Simulation summary

We ran r²SCAN on the (11-20) surface of TiNbC [R3m] (7.7 Å film) and found that its work function is 3.18 eV.

We ran SOGGA on AlCuAg [P21/m, monoclinic] and found that its density of electronic states g(E) within roughly 0.2 eV on either side of the Fermi level is 0.274 states/eV per atom.

We ran HSE06 on a (100) slab of ordered Ga0.2Al0.8As0.4Sb0.6 [I-4m2, tetragonal] (4.2 Å thick) and found that its calculated bandgap energy is 1.74 eV.

We ran PBEsol on the (010) surface of ScPt2Si [Cmcm] (14.6 Å film) and found that its γ_surf is 2.01 J/m2.

We ran r²SCAN on a Fe atom occupying a B lattice site (FeB) in zinc-blende boron phosphide [F-43m, cubic] (substituted fraction x = 1/27) and found that its substitutional energy is 3.07 eV.

When the (001) surface of BaSO4 [Pnma] (3.6 Å film) is calculated with OFR2, the electron affinity is 1.65 eV.

When Mg2K2Si2O7 [P-31m, trigonal] is calculated with r²SCAN, the E_form is -2.82 eV per atom.

We ran HSE06 on Zn3Ni12W [P4/mmm, tetragonal] and found that its E_form is -0.09 eV per atom.